First-principles data

Task: estimate the LAK on r²SCAN geometries result for a Zn atom (bonded to 5 O; 3.89 Å from the defect) at an O vacancy (charge 0; the missing O was bonded to 2 In, 1 Ga and 1 Zn; nearest metals Zn at 1.5 Å, Ga at 1.6 Å, In at 2.3 Å, In at 2.6 Å and Zn at 3.8 Å) in amorphous InGaZnO4 of low density (5.53 g/cm³) (remark: such values missed their lab check; a learned potential made the glass).
Answer: ⁶⁷Zn C_Q -19.6 MHz